DFT results

Task: estimate the r2SCAN+rVV10 result for paired Y_Hf and V_O at the 180° DW on (010) in o-Hf0.5Zr0.5O2 (Pca2_1) (with the tetragonal pattern reversed and the polar layers in register, which is locally Pbca, cations ordered in planes that alternate along c, charge +1, defect at (0, 0, 0) and (0.25, -0.25, 0.25) of the non-polar parent's cell, 3-fold O site, one defect per 53 Å² of wall, wall moving with oxygen crossing the cation plane) (remark: not checked against measurements).
Answer: barrier to domain-wall motion in the defect-free reference, same wall area 0.743 eV

Task: estimate the r2SCAN on r2SCAN+rVV10 geometries result for Ta dopant on the Hf site at the 180° (100) domain wall in orthorhombic Pca2_1 HfO2 (with the tetragonal pattern kept and the polar layers in register, charge +1, defect at (0, 0, 0) of the non-polar parent's cell, one defect per 51 Å² of wall, wall moving with oxygen staying in its cation tetrahedron) (remark: not checked against measurements; depends on the cell's width).
Answer: barrier to domain-wall motion in the defect-free reference, same wall area 0.321 eV

Q: What does r2SCAN on r2SCAN+rVV10 geometries give for Al dopant on the Zr site at the 180° (010) domain wall in orthorhombic Pca2_1 ZrO2 (with the tetragonal pattern reversed and the polar layers in register, which is locally Pbca, charge -1, defect at (0, 0, 0) of the non-polar parent's cell, one defect per 54 Å² of wall, wall moving with oxygen crossing the cation plane) (remark: not checked against measurements)?
A: The barrier to domain-wall motion in the defect-free reference, same wall area is 0.688 eV.

Task: estimate the LDA on r2SCAN+rVV10 geometries result for a vacancy of O at the 180° domain wall on (100) in polar orthorhombic (Pca21) HfO2 (with the tetragonal pattern kept and the polar layers in register, charge 0, defect at (0.25, 0.75, 0.25) of the non-polar parent's cell, 3-fold O site, one defect per 51 Å² of wall, wall moving with oxygen staying in its cation tetrahedron) (remark: not checked against measurements; depends on the cell's width).
Answer: barrier to domain-wall motion in the defect-free reference, same wall area 0.316 eV